Calculated properties

crystal & system & functional & remark & result \\
\hline
Ni$_{2}$Al$_{3}$ thermal ALD with alternating Ni(CH$_{2}$CHCH$_{2}$)$_{2}$ and Al(C$_{2}$H$_{5}$)$_{3}$ pulses, Ni(CH$_{2}$CHCH$_{2}$)$_{2}$ first, on Al-terminated Ni$_{2}$Al$_{3}$(10$\bar{1}$1) & doses: 10 Pa for 2 s then 100 Pa for 10 s, with 5 s purges & a mean-field microkinetic model on RPBE//rev-vdW-DF2 (worse than guessing on published processes) & this model missed its lab check; growth from the precursor alone may be false; the precursor already loosens a ligand as it lands; the model has no sink for the precursor's carbon, so any that stays limits growth; saturation is unsure, as dense layers rebuild the surface; no growth of Ni2Al3, with solid C favoured; that may be false, as this functional puts deposition too far uphill; the co-reactant alone keeps depositing its own metal & net GPC (Al, 200 °C) 0.00 atoms/nm²; net GPC (Ni, 200 °C) 0.00 atoms/nm²; net GPC (Al, 300 °C) 0.00 atoms/nm²; net GPC (Ni, 300 °C) 0.00 atoms/nm²; net GPC (Al, 400 °C) 0.030 atoms/nm²; net GPC (Ni, 400 °C) 0.029 atoms/nm² \\
thermal ALD of CuAl2 on Al/Cu-terminated θ-CuAl2(101) from [CuI]3, then Al(CH3CH(CH2)CH3)3 & doses: 10 Pa for 2 s then 100 Pa for 10 s, with 5 s purges & a mean-field microkinetic model on RPBE//rev-vdW-DF2 (worse than guessing on published processes) & this model missed its lab check; growth may be false or begin too cold, as the functionals may put it too far downhill; growth from the precursor alone may be false; saturation is unsure, as dense layers rebuild the surface; no growth of CuAl2 & net GPC (Al, 100 °C) 0.00 atoms/nm²; net GPC (Cu, 100 °C) 0.00 atoms/nm²; net GPC (Al, 200 °C) 0.00 atoms/nm²; net GPC (Cu, 200 °C) 0.061 atoms/nm² \\
thermal atomic layer deposition of NiAl from NiCl$_{2}$, followed by Al(CH$_{3}$)$_{3}$ and then H$_{2}$, on the Al-terminated NiAl(100) surface & doses: 10 Pa for 2 s then 100 Pa for 10 s then 100 Pa for 10 s, with 5 s purges & a mean-field microkinetic model on r2SCAN+rVV10//rev-vdW-DF2 (worse than guessing on published processes) & this model missed its lab check; growth may be false or begin too cold, as the functionals may put it too far downhill; growth from the precursor alone may be false; saturation is unsure, as dense layers rebuild the surface; unlimited, CVD-like growth from an endless supply of gas, off the film's composition, with solid C favoured; the amount may depend on the film's assumed reach; the co-reactant alone keeps depositing its own metal & net GPC (Al, 400 °C) 100 atoms/nm²; net GPC (Ni, 400 °C) 34 atoms/nm² \\
thermal ALD of RuAl on Al/Ru-terminated RuAl(110) from Ru(chd)(CO)3, then Al(CH3CH(CH2)CH3)3 & doses: 10 Pa for 2 s then 100 Pa for 10 s, with 5 s purges, chd: 1,3-cyclohexadiene & a mean-field microkinetic model on RPBE//rev-vdW-DF2 (worse than guessing on published processes) & this model missed its lab check; growth from the precursor alone may be false; the model has no sink for the precursor's carbon, so any that stays limits growth; unlimited, CVD-like growth from an endless supply of gas, off the film's composition, with solid C favoured & net GPC (Al, 300 °C) 0.26 atoms/nm²; net GPC (Ru, 300 °C) 0.17 atoms/nm² \\
thermal ALD of CuAl on Al/Cu-terminated η2-CuAl(001) (axes b < c < a) from Cu(dmap)2, then Al(CH3)2Cl, then H2 & doses: 10 Pa for 2 s then 100 Pa for 10 s then 100 Pa for 10 s, with 5 s purges, dmap: 1-dimethylamino-2-propoxide & a mean-field microkinetic model on r2SCAN+rVV10//rev-vdW-DF2 (worse than guessing on published processes) & this model missed its lab check; growth from the precursor alone may be false; the precursor already loosens a ligand as it lands; the model has no sink for the precursor's carbon, so any that stays limits growth; saturation is unsure, as dense layers rebuild the surface; unlimited, CVD-like growth from an endless supply of gas, off the film's composition, with solid C favoured; the amount may depend on the film's assumed reach & net GPC (Al, 300 °C) 4.5 atoms/nm²; net GPC (Cu, 300 °C) 8.2 atoms/nm² \\